Pb2MoO5 in C2/m was studied in DFT-r2SCAN, where its magnetic moment per atom equals 0.00 μ_B/atom.

Within r²SCAN+rVV10, NiGeI in P4/nmm is found to have a magnetic moment per atom of 0.00 μ_B/atom.

In the lab, Yb3Fe5O12 (Ia-3d) shows a saturation moment per atom of 0.00345 μB (garnet, 0 K). Yb3Fe5O12 in Ia-3d was studied in r²SCAN+U (remark: the magnetic order is undecided), where its magnetic moment per atom equals 0.10 μ_B/atom.

CsTlBaTe3 in Cmcm was studied in DFT-PBE, where its magnetic moment per atom equals 0.00 μ_B/atom.

Within DFT-r2SCAN, Ba2NiFeO6 in P4/mmm is found to have a magnetic moment per atom of 0.50 μ_B/atom.

CoCrF6 in P2_1/c was studied in r²SCAN+U, where its magnetic moment per atom equals 0.00 μ_B/atom.

Within DFT-PBE, cadmium tetraphosphide (CdP4) in P2_1/c is found to have a magnetic moment per atom of 0.00 μ_B/atom.

Within DFT-HSE06, NaTbO2 in I4_1/amd (remark: 4f moments left out) is found to have a magnetic moment per atom of 0.00 μ_B/atom.

Within DFT-r2SCAN, K3OsTa2O9 in P-3m1 is found to have a magnetic moment per atom of 0.00 μ_B/atom.

Within DFT-r2SCAN, (H3O)GeF5 in P21 is found to have a magnetic moment per atom of 0.00 μ_B/atom.

Within HSE06+D3, Hg3AsSe4Br in P6_3mc is found to have a magnetic moment per atom of 0.00 μ_B/atom.

Within DFT-PBE, Cs2BeTiS4 in Fddd is found to have a magnetic moment per atom of 0.00 μ_B/atom.

Within r²SCAN+rVV10, Hg2SiTe4 in I-42m is found to have a magnetic moment per atom of 0.00 μ_B/atom.

MgAg2Sn2 in P-3m1 was studied in DFT-r2SCAN, where its magnetic moment per atom equals 0.00 μ_B/atom.

CoRuO3 in R-3 was studied in r²SCAN+U, where its magnetic moment per atom equals 0.20 μ_B/atom.

Within rev-vdW-DF2, yttrium oxybromide (YOBr) in P4/nmm is found to have a magnetic moment per atom of 0.00 μ_B/atom.